- the gas-phase reaction SnMe3(CF3) → SnMe2(CF3) + Me: a collision-limit estimate on r²SCAN-D4//PBE0-D3(BJ) (remark: not checked against measurements) log10(k∞,max/s⁻¹) at 200 °C -10.6, log10(k∞,max/s⁻¹) at 300 °C -5.5, log10(k∞,max/s⁻¹) at 400 °C -1.9
- gaseous InBr3(NHMe2)⁻, doublet, anion of: tribromo(dimethylamine)indium: ωB97X-D3(BJ) distance from the In centre to the nearest ligand Br atom 2.637 Å, maximum In–Br distance (central atom to ligand) 2.699 Å, In–N separation 2.390 Å, smallest angle between two In–Br bonds at the same In atom 107 deg, max. bond angle Br-In-Br 133 deg, smallest Br–In–N bond angle 81 deg